Computed values

Within PBEsol, LaYO3 (space group R-3c, No. 167) is found to have a calculated bandgap of 4.28 eV.